r2SCAN+rVV10 gives the (10-12) surface of B13O6S9 [P321] (remark: perhaps lowered by a distortion) a surface energy of 0.65 J/m².
DFT-r2SCAN gives Mn2GaGe(100) [#139] a surface energy of 0.88 J/m².
DFT-r2SCAN predicts that Ni8Pt [I4/mmm] has a net moment of 0.72 μB per atom.
DFT-r2SCAN predicts that Ag3InGeO5 [#2] has an energy of formation of -1.08 eV per atom.
DFT-r2SCAN predicts that TaVWCrAgAl [P3m1] has a largest atomic moment of 3.44 μB, a magnetisation of 0.00 T and a size of the spin polarisation at Fermi level of 4 %.
DFT-HSE06 predicts that KAl23O34 [#8] has a net moment of 0.00 μB per atom.
PET-MAD, harmonic, on a structure that the potential relaxed and DFT didn't gives HfMoO5 [P-1] a lowest optical phonon at Γ (negative if imaginary) by a learned potential of 24 cm⁻¹, a highest phonon at Γ without the LO shift by a learned potential of 977 cm⁻¹, a lowest phonon among the waves that double the cell (negative if imaginary) by a learned potential of 10 cm⁻¹, a most imaginary phonon (negative, or 0 if there is none) by a learned potential of 0 cm⁻¹, a top of the phonon spectrum by a learned potential of 989 cm⁻¹ and a mean phonon frequency by a learned potential of 377 cm⁻¹.
DFT-r2SCAN gives BaTaAg [P-3m1] (remark: the magnetic order is undecided) a largest atomic moment of 0.06 μB, a magnetisation of 0.03 T and a size of the spin polarisation at Fermi level of 7 %.